Relaxed structures from a DFT study of the recoil ejection of TiCl3 from the surface of initially bare TiN(100), then modified (added Cl: 16.8 per nm²)

They can include metastable forms, forms that only their symmetry keeps from distorting, and reference structures, such as a clean host or a free molecule. Many lattices were held, and may come from another functional. Learned potentials proposed many of the starting structures, and made any amorphous part.

A slab (12 Cl, 32 N and 32 Ti atoms), relaxed in r2SCAN with the first 32 atoms held:
76
Lattice="8.4487 0 0 0 8.4487 0 0 0 26.1" pbc="T T F"
N 0 0 2
Ti 2.112 0 2
N 4.224 0 2
Ti 6.337 0 2
Ti 0 2.112 2
N 2.112 2.112 2
Ti 4.224 2.112 2
N 6.337 2.112 2
N 0 4.224 2
Ti 2.112 4.224 2
N 4.224 4.224 2
Ti 6.337 4.224 2
Ti 0 6.337 2
N 2.112 6.337 2
Ti 4.224 6.337 2
N 6.337 6.337 2
Ti 0 0 4.112
N 2.112 0 4.112
Ti 4.224 0 4.112
N 6.337 0 4.112
N 0 2.112 4.112
Ti 2.112 2.112 4.112
N 4.224 2.112 4.112
Ti 6.337 2.112 4.112
Ti 0 4.224 4.112
N 2.112 4.224 4.112
Ti 4.224 4.224 4.112
N 6.337 4.224 4.112
N 0 6.337 4.112
Ti 2.112 6.337 4.112
N 4.224 6.337 4.112
Ti 6.337 6.337 4.112
N 6.339 2.112 6.193
N 4.221 4.229 6.189
N 0.002 0 6.293
Ti 2.111 0.005 6.335
N 4.232 0.007 6.276
N 2.114 2.119 6.264
Ti 2.13 4.224 6.328
N 8.43 4.218 6.278
N 2.112 6.336 6.3
Ti 4.231 6.308 6.34
N 6.329 6.326 6.279
Ti 8.436 6.331 6.344
Ti 6.344 0.023 6.357
Ti 4.258 2.145 6.392
Ti 8.415 2.113 6.356
Ti 6.305 4.196 6.44
N 4.087 1.984 8.225
N 0.148 2.106 8.292
N 1.947 4.234 8.281
N 6.468 4.377 8.279
N 4.214 6.495 8.296
N 6.357 8.283 8.284
N 0.035 6.357 8.359
N 2.099 8.425 8.359
Ti 4.311 0.094 8.494
Ti 2.178 2.248 8.494
Ti 2.15 6.266 8.501
Ti 8.428 0.032 8.609
Ti 8.361 4.124 8.553
Ti 6.183 6.286 8.552
Cl 8.354 0.123 10.814
Cl 4.775 0.563 10.781
Cl 2.427 2.454 10.809
Cl 2.356 6.001 10.797
Cl 8.117 3.927 10.898
Cl 5.88 6.105 10.975
Ti 1.579 4.055 12.514
Ti 5.242 7.705 12.77
Cl 3.636 4.082 13.282
Cl 3.218 7.981 13.51
Cl 6.297 0.982 13.573
Cl 0.684 5.74 13.593
Cl 0.794 2.412 13.728
Cl 5.959 6.201 14.205
